Calculated properties

| formula | symmetry | system | method | remark | result |
|---|---|---|---|---|---|
| amorphous In-Ga mixed oxide with a molar In-to-Ga ratio of 1:2 | - | In atom (bonded to 6 O; 3.04 Å from the defect) at an O vacancy with one H 2.7 Å away (charge -1; as H on metal; the missing O was bonded to 1 In and 2 Ga; the metals nearest to the vacant site are Ga at 0.8 Å, In at 2.3 Å, Ga at 2.8 Å, Ga at 3.2 Å and Ga at 3.5 Å) | r²SCAN | not checked against measurements; a learned potential made the glass; metals trap two of the electrons, and in HSE06 such forms are almost never as stable as charge +1; without the cell's charged background, about 0.2 eV higher per unit of positive charge; with the core hole its sign may differ | initial-state In 1s core-level binding energy shift relative to the In average in the defect-free film 0.16 eV; initial-state In 1s core-level binding energy shift relative to the same atom in the defect-free structure 0.25 eV |
| gas-phase dissociative ionization e⁻ + Mo(NtBu)2(NMe2) → Mo(NtBu)2 + NMe2⁺ (rearranged) + 2 e⁻ | - | - | B2GP-PLYP-D3(BJ)//ωB97X-D3(BJ) | not checked against measurements; a ground state's spin is unsure | thermochemical reaction threshold ΔE(0 K) 9.57 eV |
| bare NiSi(010), in the setting Pnma, whose b is the shortest axis | - | surface Si atom (bonded to 4 Ni and Si, and to N of the adsorbate; level with the adsorbate-free surface's top heavy atom) beside intact adsorbed SiH3(NMe2), coverage 0.89 per nm² | r²SCAN ΔSCF on r²SCAN+rVV10 geometries | its lab check passed, but had no case like this; the thin slab distorts; the surface is metastable, as it has a lower form | Si 2p3/2 BE (vs. E<sub>F</sub>, one-point calibration to experiment) 100.20 eV; binding energy offset of the silicon 2p3/2 photoemission peak from the substrate's own peak 0.63 eV; initial-state part of BE(Si 2p3/2) − BE(substrate Si 2p3/2) 0.58 eV; Si 2p3/2 core-level shift from the substrate line (final-state part only) 0.05 eV |
| octafluorocyclobutane adsorbed on fluorinated β-Ga2O3(010), with 2.9 terminal F and 8.7 bridging F per nm² | - | coverage 0.73 per nm², intact | r²SCAN+rVV10 | the surface is metastable, as it has a lower form | energy cost of deforming the surface to its adsorbed geometry 0.02 eV; ΔE<sub>def</sub> of the adsorbate 0.03 eV; E<sub>int</sub> between the deformed adsorbate and surface -0.77 eV; dispersion component of the adsorption energy from the nonlocal correlation functional -0.39 eV |
| C₆H₅NH₂ on a clean GaAs(110) slab | - | molecular adsorption, coverage 0.74 nm⁻² | r²SCAN+rVV10 | - | ΔE<sub>def</sub> of the adsorbate 0.06 eV |
| amorphous La2Si2O7 | - | reaction Si-O + HBr → Si-Br + H-O of one molecule with one Si-O bond, at one 1.63 Å bond picked as typical, with the attacked Si bonded to 4 O, and the leaving O to 1 Si and 2 La at angles of 103° and 134° to the bond | PBE0-D3(BJ) on r²SCAN+rVV10 geometries | a learned potential made the glass | theoretical zone-center band gap of the bare supercell before adding the molecule 6.68 eV |
| amorphous In-Zn mixed oxide with a molar In-to-Zn ratio of 1:5 | - | Zn atom (bonded to 4 O; 3.56 Å from the defect) at an O vacancy holding one H (charge -1; as H on metal; the missing O was bonded to 1 In and 3 Zn; nearest metals Zn at 1.6 Å, Zn at 1.9 Å, In at 2.1 Å, Zn at 2.5 Å and Zn at 3.1 Å) | r²SCAN | not checked against measurements; a learned potential made the glass; it may ionize in a larger cell; metals trap two of the electrons, and in HSE06 such forms are almost never as stable as charge +1; without the cell's charged background, about 0.2 eV higher per unit of positive charge; with the core hole its sign may differ | initial-state Zn 1s core-level binding energy shift relative to the Zn average in the defect-free film -0.31 eV; initial-state Zn 1s core-level binding energy shift relative to the same atom in the defect-free structure -0.04 eV |
| Pd | Fm-3m | in tension along [111], other stresses relaxed | r²SCAN | a lower, probably false magnetic state was set aside | minimum eigenvalue of the acoustic tensor at 5% tensile strain 9.4 GPa; minimum eigenvalue of the acoustic tensor at 7.5% tensile strain 1.4 GPa |
| decomposition of *CH<sub>3</sub>OH to *CH<sub>3</sub> and *OH on PF<sub>3</sub>-modified Mo(110) (PF<sub>3</sub> coverage 3.6 nm⁻²) | - | simulation cell of 1.12 nm² in the surface plane | RPBE//rev-vdW-DF2 | not checked against measurements | reaction energy with each species adsorbed separately -1.82 eV |
| bare (111)-oriented gold surface | - | ordered monolayer of the phosphonic acid C11H25O3P (R-PO(OH)2 → RPO3H* + ½ H2, R = undecyl), 4.58 molecules/nm², 1 per cell | optB88-vdW on rev-vdW-DF2 geometries | not checked against measurements; noisy by about 0.05 eV; without the herringbone reconstruction | bare-substrate work function 5.46 eV |
| amorphous Ga-Zn oxide (Ga:Zn = 5:1) | - | Ga atom (bonded to 4 O; 3.03 Å from the defect) at an O vacancy (charge +2; the missing O was bonded to 3 Ga; nearest metals Ga at 1.9 Å, Ga at 2.6 Å, Ga at 2.8 Å, Ga at 3.0 Å and Ga at 3.0 Å) | r²SCAN | such values missed their lab check; a learned potential made the glass; includes a lasting rearrangement of the glass | ⁷¹Ga quadrupolar coupling constant C_Q 22.3 MHz; asymmetry parameter of the nuclear quadrupole interaction 0.57 |
| amorphous In-Ga-Zn oxide (In:Ga:Zn = 2:1:1) | - | H atom (of a hydroxyl; nearest O at 0.981 and 2.02 Å; its O has Zn at 2.02 Å (which has 5 O), In at 2.19 Å (6 O), In at 2.56 Å (5 O); H at 2.29 Å) at two interstitial H from a split H2 (charge 0; as one H on metal and a hydroxyl; the metals nearest to either H are In at 1.7 Å, Zn at 2.5 Å, Ga at 2.6 Å, In at 2.6 Å and Ga at 3.0 Å) | r²SCAN | such values missed their lab check, which had only other elements; a learned potential made the glass; the structure isn't a minimum in HSE06 | ²H QCC (C_Q) 0.250 MHz; asymmetry parameter of the nuclear quadrupole interaction 0.06 |
| substrate-free Hf<sub>0.5</sub>Zr<sub>0.5</sub>O<sub>2</sub> film with a thickness of 6 cation layers, cut parallel to the (111) plane of the polar Pca21 crystal | - | polar axis c, Hf and Zr in alternate planes, with 1 × (OH⁻ added on the positive face and H⁺ added on the negative face), doped with 1 Ge for Hf per 45 Å² cell, dopants in the outermost cation layer at the polarization's positive face | PBEsol on r²SCAN+rVV10 geometries | not checked against measurements | solution energy (rutile GeO<sub>2</sub> consumed, monoclinic HfO<sub>2</sub> formed) 0.276 eV per Ge |
| Ge(111), with one H on each top Ge atom | - | etch step (*Ge)GeH3 + H(g) → *Ge• + GeH4(g) (H• breaking the last Ge-Ge back bond), 1.25 nm² cell | HSE06-D3(BJ)//r²SCAN+rVV10 | this method missed its lab check on barriers; no saddle was found; semilocal DFT tends to lower or remove radicals' barriers | overall energy barrier, desorption included (largest energy rise from any state to any later state) 0.28 eV |
| monoclinic HfO<sub>2</sub> | - | Ni-on-Hf substitution, -2 charge state with 2 unpaired electrons, scattering of phonons by free carriers excluded, 1×10^20 cm^-3 defects, axes labelled so that a < b < c | HSE06 (partly with r²SCAN force constants) + T-matrix and Boltzmann transport | the same calculation in r2SCAN missed its lab check on dopants that give free carriers; the defect's scattering is probably a little low; leaves out scattering by the defect's spin or reorientation; the host's anharmonic force constants fit less well than usual | a-axis phonon thermal conductivity at room temperature 11.4 W m-1 K-1; κ<sub>L</sub> along b at room temperature 12.2 W m-1 K-1; κ<sub>lat</sub> normal to the ab plane at room temperature 9.91 W m-1 K-1 |
| HfF4(100) with one added HfF4 unit | - | reaction Hf* + 4 F* + 2 HCOOH(g) → HfF2(HCOO)2(g) + 2 HF(g) at the added Hf atom (originally bonded to 6 F), 1.52 nm² cell | ωB97M-V//r²SCAN+rVV10 | r2SCAN+rVV10 missed its lab check on which materials etch | net reaction energy per atom removed 2.38 eV |
| ordered Hf<sub>0.5</sub>Zr<sub>0.5</sub>O<sub>2</sub> | #7 | Sr-on-Hf substitution paired with a C-on-O substitution, polar orthorhombic phase, Hf and Zr in alternate (001) planes, charge +1, spin 1/2, on the O site with 2 Hf and 2 Zr at a mean 2.19 Å, about C1 symmetry, nucleus: Sr with 7 O at 2.26 to 3.08 Å, part of the defect, 3.13 Å from the atom with the most spin | PBEsol on HSE06 geometries | this charge is never the stable one; the isotropic part lacks core polarization | isotropic ⁸⁷Sr hyperfine coupling constant 0.40 MHz; b(⁸⁷Sr) (hyperfine convention A∥ = a + 2b) -0.08 MHz |
| amorphous In-Ga-Zn-O (In:Ga:Zn = 2:1:3) | - | O atom (bonded to 1 In and 3 Zn; to 2 In and 2 Zn without the defect; 2.82 Å from the defect) at interstitial H (charge -1; as a hydroxyl; nearest metals Zn at 2.5 Å, Zn at 2.6 Å, In at 2.8 Å, Ga at 3.0 Å and In at 3.2 Å) | r²SCAN | such values missed their lab check; a learned potential made the glass; it may ionize in a larger cell; metals trap two of the electrons, and in HSE06 such forms are almost never as stable as charge +1; includes a lasting rearrangement of the glass; the sign means little, as η is near 1 | nuclear quadrupole coupling constant C_Q of ¹⁷O -1.36 MHz; asymmetry parameter of the nuclear quadrupole interaction 0.95 |
| alpha-Al2O3 | R-3c | Ga on Al's site next to Y on Al's site, charge -2, atom: O with 2 Al at 1.74 to 1.75 Å and 1 Y at 2.15 Å, 2.1 Å from the defect | HSE06 ΔSCF on r²SCAN geometries | such values missed their lab check | O 1s core-level shift relative to the perfect crystal -2.68 eV |
| Co-substituted Ru(10-10) (one host atom replaced in the top layer) | - | - | rev-vdW-DF2 | this method missed its lab check on pure metals; its moment differs between functionals, so its structure may too; reference state: its moment differs between functionals, so its structure may too; reference state: a lower magnetic state may have been missed | segregation energy E<sub>seg</sub> with respect to the same type of site at a depth of 4.6 Å (negative if this site is favoured) -0.44 eV |
| cluster of 5 Ta atoms on the bare ZrN(100) surface | - | most stable structure located, not reacted with the substrate | PBEsol | the same calculation in r2SCAN+rVV10 missed its lab check | cluster binding energy per atom vs. separated adatoms on the surface (positive = bound) 1.88 eV; energy per atom relative to the bulk metal 1.76 eV; per-atom atomisation energy of the adsorbed cluster into gas-phase atoms, leaving the clean slab 7.17 eV; fragmentation energy into adsorbed clusters of 3 and 2 atoms 3.01 eV |
| adsorbed Pd3 cluster on an α-cristobalite SiO<sub>2</sub>(101) slab with areal densities of 2.4 nm⁻² for OSi(CH3)3 and 2.4 nm⁻² for OH | - | most stable flat-lying geometry | r²SCAN+rVV10 | may include a change of the surface itself; an atom lies within the surface; the flat form isn't level | shortest intracluster Pd–Pd distance 2.47 Å; distance to the nearest surface H atom 1.99 Å; total Bader charge of the cluster 0.02 e; net spin magnetization of the cluster by Hirshfeld partitioning 0.0 Bohr magnetons; adhesion energy relative to the free cluster frozen in its supported geometry (positive = bound) 2.34 eV |
| alpha-Bi<sub>2</sub>Te<sub>3</sub> | - | Ge-on-Te substitution, Wyckoff position 6c, coordinated by 3 Bi and 2 Te at 3.36 Å on average | DD-RSH-CAM | - | Ge–Te nearest-neighbour bond length for charge +4 2.70 Å; Ge displacement from the ideal lattice site, charge state +4 2.11 Å; Ge–Bi nearest-neighbour bond length for charge -1 2.89 Å; Ge displacement from the ideal lattice site, charge state -1 0.16 Å |
| amorphous In-Zn mixed oxide with a molar In-to-Zn ratio of 1:3 | - | O atom (bonded to 1 In and 3 Zn at 2.01 to 2.13 Å), non-defective cell, melt-quench realization 5 | r²SCAN | such values missed their lab check; a learned potential made the glass; the sign means little, as η is near 1 | nuclear quadrupole coupling constant C_Q of ¹⁷O 1.30 MHz; asymmetry parameter of the nuclear quadrupole interaction 0.95 |